{"formula": "the gas-phase dissociative ionization e⁻ + CF2I → CFI + F⁺ + 2 e⁻", "xc": "CCSD(T)//ωB97X-D3(BJ)", "remark": "not checked against measurements", "thermodynamic threshold energy at 0 K [eV]": 21.38}
{"formula": "S substituting for Si at the coincidence interface of B20 CoSi(001) with two sheets of graphene", "case": "substituting on the most compressed Si site, one solute atom per 0.77 nm², matched at 4:15 surface cells, rotated by 15°, graphene strained by 0.8% and -3%", "xc": "r2SCAN+rVV10", "remark": "not checked against measurements; an idealized interface, with no sites tried inside the graphene; may not be fully relaxed; the host has moments that may be an artifact; the interface was relaxed in a higher electronic state", "segregation energy relative to a substitutional site in bulk CoSi (negative = favorable segregation) [eV]": -0.27}